DFT results

Crystal; Theory; Remark; Result
Fm-3m CoSi2(111)/P-3m1 CaO2H2(0001) interface; r2SCAN+rVV10 with HSE06 band edges; this method failed a lab check: a barrier's change between two metals on one substrate; "electron barrier 4.46 eV; hole barrier 1.68 eV"
ScGa on AlGaN2(0001); r2SCAN with HSE06 band edges; this method failed its lab check; "electron barrier 0.89 eV; hole barrier 3.29 eV"
TiNi/diamond(111) Schottky contact; r2SCAN with HSE06 band edges; this method failed its lab check; "electron barrier 3.91 eV; hole barrier 1.39 eV"
R-3m LiPb(11-20) deposited on Pm-3n W(110); r2SCAN+rVV10; -; "work of separation 2.51 J/m²; shortest distance across 2.87 Å; contact potential -0.88 eV"
interface between crystalline Mo3TaC4 and a-Al2O3, interfacial oxygen 7 nm⁻²; r2SCAN with HSE06 band edges; "a learned potential made the glass; doubtful"; hole barrier 3.515 eV
P4/mmm FePt(100) on R-3m CdCN2(01-12); r2SCAN+rVV10 with HSE06 band edges; this method failed a lab check: a barrier's change between two metals on one substrate; "electron barrier 1.79 eV; hole barrier 1.81 eV"
VPt2/SiGe(110) Schottky contact; DFT (r2SCAN); -; interface energy -0.43 J/m²
P63/mmc AuSn(10-10)/I-42d CuInS2(101) interface; r2SCAN+rVV10 with HSE06 band edges; this method failed a lab check: a barrier's change between two metals on one substrate; "electron barrier 0.39 eV; hole barrier 0.80 eV"